DFT results

clean Pt(111) surface, one impact of a neutral 14.3 eV Xe atom, incident angle 45° (0° = normal), undeflected path 1.84 Å from one Pt and 1.91 Å from a second, both in the top layer, sample at 0 K, depths referenced to the topmost host atom, negative outward / r²SCAN molecular dynamics (remark: one trajectory, not a mean) / projectile depth after 251.2 fs: -4.39 Å